DFT results

6H-carborundum in P6_3mc, P = 12 GPa, initial structure P63mc, form 2 | GGA-PBEsol | enthalpy relative to the P63mc (form 1) structure: 0.230 meV/atom